Computed values

Mg3Sc4S8 (C2/m, no. 12); r2SCAN; density of states at the Fermi energy: 0.28 per eV per atom
ZrMnGe2 (P4/nmm, no. 129); r2SCAN; density of states at the Fermi energy: 0.36 per eV per atom
Nb3Fe8Ni (R3m); r2SCAN; density of states at the Fermi energy: 0.96 per eV per atom
Ag4Zn4In (I4/mmm, no. 139); r2SCAN; density of states at the Fermi energy: 0.25 per eV per atom
Sc4MnPt5 (P4/mmm, no. 123); r2SCAN; density of states at the Fermi energy: 0.46 per eV per atom
Mg2RhGa (P63/mmc, no. 194); r2SCAN; density of states at the Fermi energy: 0.57 per eV per atom
Pt3B (P6322, no. 182); r2SCAN; density of states at the Fermi energy: 0.32 per eV per atom
Ti3MoAs4 (P-3m1, no. 164); r2SCAN; density of states at the Fermi energy: 0.52 per eV per atom
Mg3Al4Ge2 (P-62m, no. 189); r2SCAN; density of states at the Fermi energy: 0.33 per eV per atom
La2SbSe5 (Pbam); r2SCAN+rVV10; density of states at the Fermi energy: 0.27 per eV per atom
Ti2VSbN (Cmcm); r2SCAN; density of states at the Fermi energy: 0.55 per eV per atom
Ni9GaAs2 (P4/mmm, no. 123); r2SCAN; density of states at the Fermi energy: 0.46 per eV per atom
ThV2Al20 (Fd-3m, no. 227); r2SCAN; density of states at the Fermi energy: 0.34 per eV per atom
TaMo (Cmmm, no. 65); r2SCAN; density of states at the Fermi energy: 0.70 per eV per atom
Cu3BSe4 (I-42m, no. 121); r2SCAN; density of states at the Fermi energy: 0.58 per eV per atom
FeB-type YNi; r2SCAN; density of states at the Fermi energy: 0.70 per eV per atom